Computed values

compound & case & method & remark & shortest Al-O distance from the solute [Å] & Bader charge of the Al solute [e] & Voronoi volume of the Al solute [Å³] \\
\hline
Al_Hf at the (100) twin boundary in monoclinic HfO$_{2}$ & most stable site, charge -1, one solute atom per 1.10 nm² & DFT-r2SCAN & no finite-size charge correction & 1.84 & 2.59 & 8.4 \\